Y6BS5 [C2/m] by DFT-r2SCAN => density of electronic states g(E) within roughly 0.4 eV on either side of the Fermi level 0.327 states/eV per atom
Au₄In₅Sn₃ [#8], point defect Ga_In (site 3 of 5), 1 in 15 by r2SCAN+SOC => density of electronic states g(E) within roughly 0.4 eV on either side of the Fermi level 0.323 states/eV per atom